First-principles data

L10 NiAu, spins ferromagnetic by PBE → volume 14 Å³ per atom
trigonal Sn2S3Se (P3m1) by PBE (remark: doubtful: it includes the strain energy of another functional's geometry) → E_form -0.3 eV per atom
cubic MnFeAuAl (F-43m) by MACE-MPA-0 (machine-learned potential) → volume 14 Å³ per atom
Al2TeSe (R3m) by LDA → lowest zone-center optical phonon frequency (negative if imaginary) 55.66 cm⁻¹